DFT results

Calculations on the (001) surface of LaMnSi2 (Cmcm) (6.0 Å film) with r²SCAN+rVV10 yield a magnetic moment per atom of 0.67 μB per atom.
Calculations on a neutral Mn vacancy in ilmenite-type MnSnO3 (R-3) (40-atom cell) with r2SCAN yield a total magnetic moment per cell of 3 μB and a maximum atom-resolved spin moment of 4.149 μB.
With HSE06@PBE, we obtain for the (11-20) surface of PbSnSSe (R3m) (6.4 Å film) a calculated lowest direct bandgap of 1.217 eV.
Calculations on trigonal Zn4SSe2Te (P3m1) with PBE yield a calculated largest gap near E_F of 0.307 eV and a calculated E_gap (HOMO-LUMO) of 0.307 eV.
Calculations on a (10-10) slab of hexagonal CuSe (P63/mmc) (d_slab = 6.7 Å) with LDA yield an average DOS within approximately ±0.2 eV of the Fermi level of 0.641 states/eV per atom.
Calculations on the (110) surface of Heusler MnCo2Si (Fm-3m) (7.8 Å film) with revPBE (remark: doubtful: it includes the strain energy of another functional's geometry) yield a surface energy γ of 1.95 J/m^2.
With AM05, we obtain for a (100) slab of orthorhombic PtPdSi2 (Pmn21) (d_slab = 5.3 Å) (remark: doubtful: it includes the strain energy of another functional's geometry) a surface energy γ of 1.60 J/m^2.
With PBEsol, we obtain for tetragonal ScBSe3 (I-4m2) (remark: without LO-TO splitting) a top zone-centre optical mode of 599 1/cm.
With PBE, we obtain for the Fe_Mo defect in orthorhombic TaMo (Cmmm) (25% Fe-doped) (remark: doubtful) a maximum atom-resolved spin moment of 1.556 μB.
With PBEsol, we obtain for the (010) surface of MnP-type PdSi (Pnma) (3.5 Å film) an average distance from each atom to its closest neighbor of 2.325 Å, a film thickness (nucleus to nucleus) of 1.446 Å and a shortest interatomic distance of 2.325 Å.
Calculations on a (11-20)-oriented film of LiInS2 (~8 Å thick, indexed on the ordered crystal's axes) with HSE06@PBE yield an E_vac − E_CBM of 3.59 eV.
Calculations on a sheet of WO2 (P63/mmc) (2 layers) with PBE0@PBE yield a calculated bandgap energy of 2.61 eV.